Simulation summary

According to r2SCAN meta-GGA, indium tin fluoride (InSnF3) [P-1] has a hole mass in the heaviest direction of 1.78 mₑ, a holes' distance to the next band at their edge of 1.10 eV, an electrons' least distance to the next band, among the states near their edge of 0.98 eV, a holes' least distance to the next band, among the states near their edge of 0.44 eV, a distance from the electrons' edge to the other spin's of 0.00 eV and a distance from the holes' edge to the other spin's of 0.00 eV. According to r²SCAN+rVV10, lead indium fluoride (PbInF7) [P21] has a hole mass in the heaviest direction of 47.37 mₑ, a holes' distance to the next band at their edge of 0.11 eV, an electrons' least distance to the next band, among the states near their edge of 1.64 eV, a holes' least distance to the next band, among the states near their edge of 0.00 eV, a distance from the electrons' edge to the other spin's of 0.00 eV and a distance from the holes' edge to the other spin's of 0.00 eV. At the r²SCAN+rVV10 level, PbCu2SiS4 [Pmn21] shows a hole mass in the heaviest direction of 1.26 mₑ, a holes' distance to the next band at their edge of 0.00 eV, an electrons' least distance to the next band, among the states near their edge of 0.00 eV, a holes' least distance to the next band, among the states near their edge of 0.00 eV, a distance from the electrons' edge to the other spin's of 0.00 eV and a distance from the holes' edge to the other spin's of 0.00 eV. According to r²SCAN+rVV10, sodium lead fluoride (Na2PbF6) [R-3] has a hole mass in the heaviest direction of 21.95 mₑ, a holes' distance to the next band at their edge of 0.04 eV, an electrons' least distance to the next band, among the states near their edge of 5.00 eV and a holes' least distance to the next band, among the states near their edge of 0.00 eV. At the r2SCAN meta-GGA level, hexagonal InGaO3 [P63/mmc] shows a hole mass in the heaviest direction of 4.11 mₑ, a holes' distance to the next band at their edge of 0.29 eV, an electrons' least distance to the next band, among the states near their edge of 1.92 eV and a holes' least distance to the next band, among the states near their edge of 0.01 eV. According to r2SCAN meta-GGA, TlSbF6 [R-3] has a hole mass in the heaviest direction of 7.01 mₑ, a holes' distance to the next band at their edge of 1.52 eV, an electrons' least distance to the next band, among the states near their edge of 2.79 eV and a holes' least distance to the next band, among the states near their edge of 1.40 eV. According to r²SCAN+rVV10, InAsO4 [Cmcm] has a hole mass in the heaviest direction of 5.04 mₑ, a holes' distance to the next band at their edge of 0.47 eV, an electrons' least distance to the next band, among the states near their edge of 3.12 eV and a holes' least distance to the next band, among the states near their edge of 0.25 eV. According to r²SCAN+rVV10, Cs2NaBiCl6 [Fm-3m] has a hole mass in the heaviest direction of 2.81 mₑ, a holes' distance to the next band at their edge of 0.88 eV, an electrons' least distance to the next band, among the states near their edge of 0.62 eV and a holes' least distance to the next band, among the states near their edge of 0.56 eV. According to r2SCAN meta-GGA, hafnium tungsten oxide (HfW2O8) [P-3m1] has a hole mass in the heaviest direction of 6.43 mₑ, a holes' distance to the next band at their edge of 0.22 eV, an electrons' least distance to the next band, among the states near their edge of 0.00 eV and a holes' least distance to the next band, among the states near their edge of 0.00 eV. According to r²SCAN+rVV10, lithium gallium tin oxide (LiGaSnO4) [P4122] has a hole mass in the heaviest direction of 5.01 mₑ, a holes' distance to the next band at their edge of 0.18 eV, an electrons' least distance to the next band, among the states near their edge of 2.23 eV, a holes' least distance to the next band, among the states near their edge of 0.00 eV, a distance from the electrons' edge to the other spin's of 0.00 eV and a distance from the holes' edge to the other spin's of 0.00 eV. According to r²SCAN+rVV10, Li2PbF6 [R-3] has a hole mass in the heaviest direction of 12.69 mₑ, a holes' distance to the next band at their edge of 0.19 eV, an electrons' least distance to the next band, among the states near their edge of 5.00 eV and a holes' least distance to the next band, among the states near their edge of 0.02 eV. According to r²SCAN+rVV10, mercury beryllium fluoride (HgBe2F6) [C2/c] (remark: or more) has a hole mass in the heaviest direction of 50 mₑ.